First-principles data

Calculations on polar orthorhombic (Pca21) ZrO2 with Tm on 12.5% of the cation sites and compensating vacancies on 3.12% of the O sites (stress-free, one quasi-random Zr28Tm4O62 cell, single domain, axis 1 the long one and 3 along the polarization as counted from fluorite) with r²SCAN+rVV10 (remark: not checked against measurements; functionals disagree widely) yield a piezoelectric strain coefficient d33 of -0.8 pm/V and a substrate-clamped piezoelectric response d33,f along c of -1.26 pm/V.
Calculations on Ba replacing Ga (Ba(Ga)) in CuAu-I Ga0.5Al0.5As (an ordered alloy) with r²SCAN with HSE06 band edges (remark: this method missed its lab check on levels) yield an E_ZPL (electron capture, initial charge 0) of 1.12 eV, a reorganization energy for electron capture by the q = 0 defect of 0.26 eV, an avg. phonon energy (e⁻ capture at q = 0) of 22 meV, a classical NMP barrier (e⁻ capture, initial charge state 0) of 0.70 eV and a FWHM at 300 K of the luminescence from electron capture by a centre of charge 0 of 0.28 eV.
Calculations on Au on Ga's site in wurtzite GaN [P63mc] (net spin 1 μB at charge -1 and 0 μB at charge -2) with r2SCAN (remark: such energies were too low in their lab check) yield a vertical transition energy for radiative electron capture, initial charge state -1 of 0.13 eV, a vertical photoionisation energy for electron release from charge state -2 of 0.98 eV, a vertical emission energy for radiative capture of a hole by the defect in charge state -2 of 1.38 eV and a vertical photoionization energy for hole emission from charge state -1 of 2.24 eV.
With r²SCAN+rVV10, we obtain for the reaction MoCl5 → MoCl4* + Cl* at a full inhibitor layer of benzotriazole (bound by benzotriazole + OH* → C6H4N3* + H2O; 3.6 per nm²), less one molecule per cell, on amorphous Al2O3 surface with an OH density of 7.2 nm⁻² (1.11 nm² cell) (remark: an unconfirmed saddle; one patch of a glass that a learned potential made; the slab has a lower form) a reacting Mo-O distance at the transition state of 1.99 Å, a reacting Cl-Al distance at the transition state of 2.45 Å, a reacting Mo-Cl distance at the transition state of 2.55 Å and a reacting O-Al distance at the transition state of 2.10 Å.